At the DFT-r2SCAN level, YInS₂ (R-3m) shows a net moment of 0.00 μB per atom.
At the DFT-PBEsol level, CsAlSi₇Te₁₂ (P1) shows a density of 3.40 g/cm³ and an energy above competing phases of 42 meV/atom.